Computed values

Formula & Theory & Remark & ΔG_ads (harmonic approximation, 200 °C, 10 Pa) [eV] & ΔG_ads (harmonic approximation, 300 °C, 10 Pa) [eV] & ΔG_ads (harmonic approximation, 400 °C, 10 Pa) [eV] \\
\hline
cyclo-C(CHCH3)CHCHCHCH_ads at the Al/Ni-terminated NiAl(110) surface & rev-vdW-DF2 & this method missed its lab check on binding energies & 0.06 & 0.36 & 0.65 \\
Mo(CH2CHCH2)Cp(CO)2 adsorbed on Mo(321) & r²SCAN+rVV10//rev-vdW-DF2 & the same calculation in rev-vdW-DF2 missed its lab check on binding energies; some starts fell apart, so it may be short-lived & -4.97 & -4.62 & -4.29 \\